Computed values

Formula	Space group	System	Method	Maximum spin magnetic moment on a single atom [μ_B]	Energy relative to the unstrained structure [meV atom⁻¹]	avg. in-plane stress (+ = tension) [GPa]
CeZn5	P6/mmm	+1.2% biaxial strain in the (11-20) plane	PBEsol	0.488	1.797	1.718